Simulation summary

LDA run on AuGaSe2 in Pna21, (010) surface, 12.8 Å film (remark: doubtful: it includes the strain energy of another functional's geometry) finished: surface energy σ = 0.3 J m⁻²
r²SCAN run on Ba4SiGe in #166, (11-20) face, film 8.3 angstroms in thickness finished: surface energy σ = 0.5 J m⁻²